Simulation summary

With HSE, we obtain for BaReO3 in Pnnm a net moment of 0.0 μB per atom.

Calculations on La3Au5Si2 in P2_1/m with r²SCAN yield a volume of 23 Å³ per atom.

With HSE06 fit to orders, Monte Carlo, we obtain for LiNbO3-type FeInO3 (transition: Néel) a Néel temperature by the fit to orders in HSE06 of 403 K.

Calculations on Rh2Pd3Bi4 in Pmm2 with r2SCAN+rVV10 yield a volume of 20 Å³ per atom.

With r2SCAN+rVV10, we obtain for YAu3P2 in Ibam a density of 9.24 g/cm³, an energy above competing phases of 138 meV/atom and a cohesive energy of 4.34 eV/atom.

Calculations on aluminum fluoride (AlF3) in Cmcm with r²SCAN yield a density of 2.86 g/cm³, an energy above competing phases of 8 meV/atom and a cohesive energy of 5.42 eV/atom. When AlF3 (R-3c) is measured, the density is 3.07 g/cm³ (288 to 298 K) and the cohesive energy is 2067.5 kJ/mol (298 K, standard enthalpy of atomisation).

With r²SCAN, we obtain for barium hexafluorosilicate (BaSiF6) in R-3m an energy of formation of -3.8 eV per atom. In the lab, it shows a formation enthalpy of -2952 kJ/mol, or -3.824 eV/atom.

With r²SCAN, we obtain for Ba2HfNb4O9 in P4/mmm a shear modulus of 116 GPa and a Young's modulus of 290 GPa.